First-principles data

| Compound | Case | Theory | Remark | Quadrupole coupling C_Q of ¹¹⁵In [MHz] |
|---|---|---|---|---|
| amorphous InGaZnO4 (cooled at 270 K/ps) | In atom (bonded to 5 O at 2.04 to 2.25 Å), defect-free, quenched sample 6 | HSE06 on r2SCAN geometries | such values missed their lab check, which had only other elements; a learned potential made the glass | 227 |
| amorphous In-Ga-Zn oxide (In:Ga:Zn = 4:2:3) | In atom (bonded to 5 O; to 6 O without the defect; 3.99 Å from the defect) at an O vacancy (charge +2; the missing O was bonded to 1 In, 2 Ga and 1 Zn; nearest metals In at 2.2 Å, Ga at 2.2 Å, Ga at 2.4 Å, Zn at 3.1 Å and Ga at 3.2 Å) | LAK on r2SCAN geometries | such values missed their lab check, which had only other elements; a learned potential made the glass; the structure isn't a minimum in HSE06 | -261 |